Calculated properties

| Compound | Space group | System | Theory | Remark | Electronic DOS in a window of about ±0.2 eV centered on the Fermi energy [states/eV per atom] |
|---|---|---|---|---|---|
| Sc4Zr5 | I4/mmm | - | DFT (LDA) | - | 1.433 |
| Pd8Si2P | C2/m | (110) facet, 3.9 Å film | DFT-r2SCAN | - | 0.491 |
| RhCoCu2Al6 | P3m1 | (11-20) facet, 8.1 Å film | vdW-DF3-opt2 | doubtful | 0.464 |
| Sn3AsTe2 | I4/mmm | (110) surface, 6.1 Å film | DFT-HSE06 | doubtful | 0.411 |